At the transition-state theory on rev-vdW-DF2//r2SCAN+rVV10 level, the reaction RuEt(CO)2* + H2 → RuH(CO)2* + C2H6 on amorphous HfO2 with 6.7 OH per nm², carrying the product of O-H* + RuCpEt(CO)2 → O-RuEt(CO)2* + CpH (lateral cell area 1.19 nm², under 10 Pa of gas) (remark: not checked against measurements; one patch of a glass that a learned potential made; the precursor's own reaction is doubtful) shows a base-10 logarithm of the reverse rate coefficient in s⁻¹ at 250 °C of 3.5 and a log10 of the reaction probability per impingement at T = 250 °C of -7.6.